DFT results

With r²SCAN, we obtain for magnesium hafnium nitride (MgHf5N6) in C2/m, no. 12 an electronic DOS in a window of about ±0.4 eV centered on the Fermi energy of 0.219 states/eV per atom.
Calculations on the (101) surface of MnFe2Ni3 in P4/mmm (9.5 Å film) with DFT-LDA (remark: doubtful: it includes the strain energy of another functional's geometry) yield a surface energy γ of 3.43 J m-2.
With DD-RSH-CAM, we obtain for barium yttrium oxide (Ba2Y2O5) in C2/m, no. 12 a calculated electronic band gap of 5.60 eV.
With GGA-PBEsol, we obtain for Fe6PdPt in P4/mmm (remark: doubtful) a magnetocrystalline anisotropy K per atom (K > 0 for an easy axis) of 0.101 meV atom⁻¹ and a magnetocrystalline anisotropy constant K (K > 0 for an easy axis) of 1.310 MJ/m³.
Calculations on the (001) surface of Co2Ni in I41/amd (20.7 Å film) with GGA-PBEsol yield an electronic DOS in a window of about ±0.2 eV centered on the Fermi energy of 1.095 states/eV per atom, a spin polarization near the Fermi level of -73.56 % and a largest local magnetic moment (spin contribution) of 1.909 μ_B.
Calculations on the V-Mo compound V3Mo in Fm-3m, no. 225 with DFT-LDA yield an electronic DOS in a window of about ±0.4 eV centered on the Fermi energy of 1.402 states/eV per atom.
With r²SCAN+D3(BJ)-ATM, we obtain for the (001) face of tantalum rhodium phosphide (TaRhP) in Pnma, no. 62 (film thickness 14.3 Å) an electronic DOS in a window of about ±0.2 eV centered on the Fermi energy of 0.663 states/eV per atom.
With r²SCAN, we obtain for the (101) face of zirconium aluminum arsenide (Zr4AlAs) in P4/mcc, no. 124 (film thickness 8.4 Å) a vacuum work function of 3.53 eV.